clean (110) facet of Mo, MoF6 adsorbed on a full inhibitor layer of bis(dimethylamino)dimethylsilane (bound by SiMe2(NMe2)2 → SiC6H17N2* + ½ H2; 2.0 per nm²), less one molecule per cell,, A = 1.54 nm² per cell by rev-vdW-DF2//r2SCAN+rVV10 (remark: not checked against measurements) => molecular adsorption energy (negative if bound) -4.27 eV
clean (0001) facet of Ru, reaction CoCp2 → Co(C5H5)* + C5H5* (CoCp2 = bis(cyclopentadienyl)cobalt) at a full inhibitor layer of acetic acid (bound by AcOH → C2H3O2* + ½ H2; 7.6 per nm²), A = 1.57 nm² per cell by optB88-vdW//r2SCAN+rVV10 (remark: not checked against measurements; an inhibitor lifts off the surface, over an unknown barrier; from a constrained structure, not a true saddle; includes a rearrangement of the surface; the inhibitors move aside, over an unknown barrier) => ETS relative to the separated reactants 4.40 eV, activation energy Ea referenced to the adsorbed state 4.85 eV, shift of the transition-state energy by the inhibitor, inhibited less uninhibited surface, each at its best site 5.38 eV
clean (111) facet of Cu, reaction [C3H2N2]H* + Ru(EtCp)2 → [C3H2N2]Ru(EtCp)* + EtCpH (Ru(EtCp)2 = bis(ethylcyclopentadienyl)ruthenium) at a full inhibitor layer of imidazole (bound by imidazole → C3H3N2* + ½ H2; 6.1 per nm²), 10 Pa gas pressure, 1.48 nm² cell by transition-state theory on r2SCAN+rVV10 (remark: not checked against measurements; from a constrained structure, not a true saddle; the final products' energy is unknown; with estimated vibrations) => log10(r_net / s⁻¹) per site at 150 °C, competing reactions neglected -54.9, log10(r_net / s⁻¹) per site at 250 °C, competing reactions neglected -44.5, log10(r_net / s⁻¹) per site at 350 °C, competing reactions neglected -37.4
clean TiN(100), reaction [C5H7O2]* + Ru(cymene)(chd) → [C5H7O2]Ru(cymene)* + chd (Ru(cymene)(chd) = (1,3-cyclohexadiene)(p-cymene)ruthenium) at a full inhibitor layer of acetylacetone (enol) (bound by Hacac → C5H7O2* + ½ H2; 3.4 per nm²), A = 1.78 nm² per cell by optB88-vdW//r2SCAN+rVV10 (remark: not checked against measurements; from a constrained structure, not a true saddle; its electronic state is in doubt) => activation energy Ea referenced to the adsorbed state 5.52 eV
a-SiO2 slab with 4.1 surface OH per nm², reaction O-H* + Si(nBu)(OH)3 → O-Si(nBu)(OH)2* + H2O (Si(nBu)(OH)3 = butyltrihydroxysilane), 10 Pa gas pressure, 1.45 nm² cell by transition-state theory on optB88-vdW//r2SCAN+rVV10 (remark: r2SCAN+rVV10 missed its lab check on sticking probabilities; one patch of a glass that a learned potential made; the slab has a lower form; with estimated vibrations) => Arrhenius Ea of the reaction from the adsorbed state at 250 °C 1.25 eV, log10 of the reverse rate constant in s⁻¹ at 250 °C -2.4, log10 of the probability of reaction per gas-surface collision at 250 °C -5.8
wz-CoO(0001) with 5.7 bridging OH nm⁻², as a model of the native oxide on cobalt, H2O adsorbed on a full inhibitor layer of 3-hexyne (bound by hexyne + H* → C6H11*; 2.8 per nm²), 10 Pa gas pressure, 1.40 nm² cell by transition-state theory on HSE06-D3(BJ)//r2SCAN+rVV10 (remark: r2SCAN+rVV10 missed its lab check on layers' densities and losses; includes a rearrangement of the surface) => log10(equilibrium coverage) of the molecularly adsorbed species at 250 °C, as a fraction of sites and with reactions neglected -5.6
(2×1)-O/W(110) with 1/2 ML of O at 3-fold sites, reaction MoOCl4 → MoOCl3* + Cl*, A = 1.13 nm² per cell by RPBE//r2SCAN+rVV10 (remark: not checked against measurements; a structure isn't fully relaxed) => energy change of reaction from isolated reactants to adsorbed products -1.08 eV
a-Ta2O5 slab with 4.7 surface OH per nm², reaction O-H* + Ru(cymene)(chd) → O-Ru(cymene)(chd·H)* (Ru(cymene)(chd) = (1,3-cyclohexadiene)(p-cymene)ruthenium), 10 Pa gas pressure, 1.27 nm² cell by transition-state theory on rev-vdW-DF2//r2SCAN+rVV10 (remark: this method missed its lab check on sticking probabilities; a lower path may exist; one patch of a glass that a learned potential made; other bonds change too; the slab has a lower form) => log10 of the reverse rate constant in s⁻¹ at 250 °C 9.7
disordered RuO2 on Ru(0001) with an OH density of 3.8 nm⁻² (ruthenium native-oxide model), reaction O-H* + Ru(EtCp)2 → O-Ru(EtCp)* + EtCpH (Ru(EtCp)2 = bis(ethylcyclopentadienyl)ruthenium) at a full inhibitor layer of pyridine (bound by pyridine → pyridine*; 1.9 per nm²), less one molecule per cell,, A = 1.57 nm² per cell by r2SCAN+rVV10 (remark: not checked against measurements; one patch of a glass that a learned potential made) => ETS relative to the separated reactants 0.42 eV, activation energy Ea referenced to the adsorbed state 1.84 eV, shift of the transition-state energy by the inhibitor, inhibited less uninhibited surface, each at its best site 0.14 eV, energy change of reaction from isolated reactants to adsorbed products -0.22 eV, energy of the separated products relative to the separated reactants 1.16 eV
clean (0001) facet of Co, reaction Ru(EtCp)2 → Ru(EtCp)* + EtCp* (Ru(EtCp)2 = bis(ethylcyclopentadienyl)ruthenium) at a full inhibitor layer of bis(dimethylamino)dimethylsilane (bound by SiMe2(NMe2)2 → SiC6H17N2* + ½ H2; 0.7 per nm²), 10 Pa gas pressure, 1.47 nm² cell by transition-state theory on rev-vdW-DF2//r2SCAN+rVV10 (remark: not checked against measurements; from a constrained structure, not a true saddle; the inhibitors move aside, over an unknown barrier; with estimated vibrations) => log10 of the rate constant from the adsorbed state in s⁻¹ at 250 °C 10.4
amorphous Al2O3 with 7.2 OH per nm², carrying the product of O-H* + MoCp2H2 → O-MoH2(C5H5)* + CpH, reaction MoH2(C5H5)* + H2 → MoH3(C5H5)* + H* (with that H on an atom that held the fragment), 10 Pa gas pressure, 1.11 nm² cell by transition-state theory on rev-vdW-DF2//r2SCAN+rVV10 (remark: not checked against measurements; one patch of a glass that a learned potential made; the slab has a lower form) => Arrhenius Ea of the reaction from the adsorbed state at 250 °C 1.11 eV, log10 of the rate constant from the adsorbed state in s⁻¹ at 250 °C -0.5, log10 of the reverse rate constant in s⁻¹ at 250 °C 9.5, lg(rf / s⁻¹) per site, reverse reaction excluded, T = 250 °C -7.9
a-HfO2 slab with 6.7 surface OH per nm², tetrakis(dimethylamido)hafnium adsorbed on a full inhibitor layer of 1,2,4-triazole (bound by triazole + OH* → C2H2N3* + H2O; 4.2 per nm²), less one molecule per cell,, 10 Pa gas pressure, 1.19 nm² cell by transition-state theory on ωB97M-V//r2SCAN+rVV10 (remark: not checked against measurements; one patch of a glass that a learned potential made; with estimated vibrations) => log10(equilibrium coverage) of the molecularly adsorbed species at 250 °C, as a fraction of sites and with reactions neglected -8.4
β-Si3N4(0001) with 6.0 OH and 6.0 NH per nm², reaction O-[C4H12NSi]* + MoCl5 → O-MoCl4* + [C4H12NSi]Cl at a full inhibitor layer of bis(dimethylamino)dimethylsilane (bound by SiMe2(NMe2)2 + H* → SiC4H12N* + C2H7N; 2.0 per nm²), 1.50 nm² cell by r2SCAN+rVV10 (remark: not checked against measurements; the slab has a lower form) => energy change of reaction from isolated reactants to adsorbed products 0.23 eV
bare cubic-phase TaN(100) with a distortion, reaction Hf(OiPr)4 → C12H27HfO4* + H* (by C-H scission, with the H going to the surface's N; Hf(OiPr)4 = tetraisopropoxohafnium), 10 Pa gas pressure, 1.54 nm² cell by transition-state theory on optB88-vdW//r2SCAN+rVV10 (remark: r2SCAN+rVV10 missed its lab check on sticking probabilities; a structure isn't fully relaxed; its electronic state is in doubt; the ideal slab's distortion is peculiar to this cell; with estimated vibrations) => log10 of the rate constant from the adsorbed state in s⁻¹ at 250 °C -0.6
model native oxide of Mo: a-MoO3, 4.1 OH nm⁻², reaction Ru(EtCp)2 → C14H17Ru* + H* (by C-H scission; Ru(EtCp)2 = bis(ethylcyclopentadienyl)ruthenium) at a full inhibitor layer of pyridine (bound by pyridine → C5H4N* + H*; 2.0 per nm²), less one molecule per cell,, 10 Pa gas pressure, 1.46 nm² cell by transition-state theory on optB88-vdW//r2SCAN+rVV10 (remark: not checked against measurements; an unconfirmed saddle; its electronic state is in doubt; one patch of a glass that a learned potential made; the product can fall back, so it assumes a further step that takes 1 s; with estimated vibrations) => log10(r_net / s⁻¹) per site at 150 °C, competing reactions neglected -19.3, log10(r_net / s⁻¹) per site at 250 °C, competing reactions neglected -18.3, log10(r_net / s⁻¹) per site at 350 °C, competing reactions neglected -17.6
NH2/H-terminated Si(100)-(2×1) (one of each per dimer, all NH2 on the same side of the dimer row), reaction N-H* + HfCl4 → N-HfCl3* + HCl, 10 Pa gas pressure, 1.18 nm² cell by transition-state theory on ωB97M-V//r2SCAN+rVV10 (remark: r2SCAN+rVV10 missed its lab check on sticking probabilities; with estimated vibrations) => log10 of the rate constant from the adsorbed state in s⁻¹ at 250 °C -0.1